PtS2 bilayer with antiparallel layers shifting laterally from AbC AcB to AbC BaC stacking order, 4 GPa pressure applied perpendicular to the layers, first letter is the lowest site, anion sites in capitals by LDA (remark: not checked against measurements) -> formation energy of a shear domain wall within the FK model 1.444 eV/nm, tensile domain wall energy (Frenkel-Kontorova model) 2.401 eV/nm, domain wall width w_tensile (FK model) 3.18 nm
α-In2Se3 bilayer with inward-facing fourfold-coordinated sides along the AcBbA BcCaB → AcBbA CaAbC sliding path, biaxially strained by -4%, stacking written from the bottom layer up, anion sites capitalized by LDA (remark: not checked against measurements; a layer's own planes slip at some shifts, so it may keep its form only by symmetry) -> formation energy of a shear domain wall within the FK model 0.611 eV/nm, tensile domain wall energy (Frenkel-Kontorova model) 1.189 eV/nm, domain wall width w_tensile (FK model) 7.37 nm